Calculations on BaSr$_3$N$_2$FBr in P2/m with SevenNet-0+D3(BJ) (machine-learned potential) yield a VRH shear modulus G of 23.47 GPa, a modulus of elasticity (Hill average) of 60.80 GPa, a highest zone-center phonon frequency of the computed cell of 368.2 cm-1, a ΔE$_{mix}$ vs. R$\bar{3}$m Ba$_4$N$_2$FBr and R$\bar{3}$m Sr$_4$N$_2$FBr of 12.12 meV per atom, a Poisson's ratio (Hill) of 0.295 and a longitudinal sound velocity v$_l$ (polycrystalline) of 4.096 km s⁻¹.
With MEAM (force field), we obtain for Fe$_2$Al in I4$_1$/amd (remark: doubtful: the cell is unstable against strain in DFT) a VRH shear modulus G of 36.03 GPa, a modulus of elasticity (Hill average) of 99.53 GPa, a C$_{11}$ of 156.0 GPa, a C$_{12}$ of 136.4 GPa, a C$_{13}$ of 123.5 GPa and a C$_{33}$ of 178.2 GPa.
Calculations on Hf4TeSe3H4I4 in R3m with rVV10 yield a VRH shear modulus G of 22.07 GPa, a modulus of elasticity (Hill average) of 55.93 GPa, a C$_{11}$ of 125.4 GPa, a C$_{12}$ of 37.42 GPa, a C$_{13}$ of 10.66 GPa and a C$_{33}$ of 45.49 GPa.
With PET-OMat-S (machine-learned potential), we obtain for ScZrPSe in R3m a VRH shear modulus G of 54.44 GPa, a modulus of elasticity (Hill average) of 138.0 GPa, a C$_{11}$ of 159.3 GPa, a C$_{12}$ of 54.72 GPa, a C$_{13}$ of 72.87 GPa and a C$_{33}$ of 174.5 GPa.
With PET-OMat-S (machine-learned potential), we obtain for MoNiP in Pnma a VRH shear modulus G of 96.90 GPa, a modulus of elasticity (Hill average) of 255.0 GPa, a Poisson's ratio (Hill) of 0.316, a longitudinal sound velocity v$_l$ (polycrystalline) of 6.573 km s⁻¹, a v$_t$ (polycrystal) of 3.410 km s⁻¹ and an elastic-constant Debye temperature T$_D$ of 491.9 K.
With PBEsol, we obtain for Li2BaGeO4 in I-42m a VRH shear modulus G of 35.39 GPa, a modulus of elasticity (Hill average) of 92.99 GPa, a C$_{11}$ of 139.2 GPa, a C$_{12}$ of 66.01 GPa and a C$_{13}$ of 57.20 GPa.
Calculations on HfSn$_2$S$_3$Se$_3$ in R3 with PET-MAD-S 1.6+D3(BJ) (machine-learned potential) yield a VRH shear modulus G of 20.70 GPa, a modulus of elasticity (Hill average) of 51.98 GPa, a C$_{11}$ of 111.9 GPa, a C$_{12}$ of 35.41 GPa, a C$_{13}$ of 12.76 GPa and a C$_{33}$ of 34.34 GPa.
Calculations on Sc4RhGa3 in P4/mmm with PET-OMAD-S (machine-learned potential) yield a VRH shear modulus G of 36.38 GPa, a modulus of elasticity (Hill average) of 96.42 GPa, a C$_{11}$ of 112.3 GPa, a C$_{12}$ of 91.30 GPa, a C$_{13}$ of 78.17 GPa and a C$_{33}$ of 109.9 GPa.
Calculations on Y$_2$HfN$_3$ in P$\bar{3}$m1 with SevenNet-l3i5 (machine-learned potential) yield a VRH shear modulus G of 105.5 GPa, a modulus of elasticity (Hill average) of 268.4 GPa, a C$_{11}$ of 335.1 GPa, a C$_{12}$ of 129.8 GPa, a C$_{13}$ of 125.9 GPa and a C$_{33}$ of 332.0 GPa.
With PET-OMat-S (machine-learned potential), we obtain for SrCa$_7$Ni$_4$ in P1 a VRH shear modulus G of 12.77 GPa, a modulus of elasticity (Hill average) of 32.16 GPa, a highest zone-center phonon frequency of the computed cell of 212.4 cm-1, a ΔE$_{mix}$ vs. C2/m Ca$_2$Ni and C2/m Sr$_2$Ni of 3.733 meV per atom, a Poisson's ratio (Hill) of 0.259 and a longitudinal sound velocity v$_l$ (polycrystalline) of 3.720 km s⁻¹.
Calculations on VW8 in I4/mmm with PET-OMat-S (machine-learned potential) yield a VRH shear modulus G of 127.9 GPa, a modulus of elasticity (Hill average) of 333.4 GPa, a C$_{11}$ of 470.6 GPa, a C$_{12}$ of 188.6 GPa, a C$_{13}$ of 188.2 GPa and a C$_{33}$ of 472.9 GPa.
With PBEsol, we obtain for LiBaBiICl$_5$ in P1 a VRH shear modulus G of 8.06 GPa, a modulus of elasticity (Hill average) of 21.66 GPa, a highest zone-center phonon frequency of the computed cell of 261.8 cm-1, a ΔE$_{mix}$ vs. P312 LiBaBiCl$_6$ and P312 LiBaBiI$_6$ of -4.196 meV per atom, a Poisson's ratio (Hill) of 0.344 and a longitudinal sound velocity v$_l$ (polycrystalline) of 2.924 km s⁻¹.